First-principles data

β-phase Ga₂O₃ (C2/m) at a doping level of 3.2×10²¹ cm⁻³ (Sb substituting for 8.33% of the Ga atoms), periodically repeated neutral dopants, site with 6 O neighbors and point symmetry m, r2SCAN lattice constants of the pristine host, no SOC / TASK on r2SCAN geometries (remark: not checked against measurements) / calculated mean energy of the Sb s level in the gap (above the valence band edge): 2.57 eV / calculated bottom of the Sb s level in the gap (above the valence band edge): 2.14 eV / calculated top of the Sb s level in the gap (above the valence band edge): 2.74 eV / filling of the Sb s level in the gap: 100 % / share on Sb of the Sb s level in the gap: 35 %